Calculated properties

Crystal & Space group & Case & Method & Remark & Change in relaxed ideal work of fracture per Ta atom (energy at the new surface minus that in the bulk, negative if embrittling) [eV] & Relative change in relaxed cleavage energy compared with the pristine crystal [%] \\
\hline
aluminum & #225 & (111) cleavage with Ta replacing Al atoms at the fracture plane, 3.63 Ta per nm² or 1 per 4 primitive cells of the plane, neutral cell, cut between atomic planes 2.30 Å apart & RPBE on rescaled r2SCAN geometries & the same calculation in r2SCAN missed its lab check & 0.45 & 16.5 \\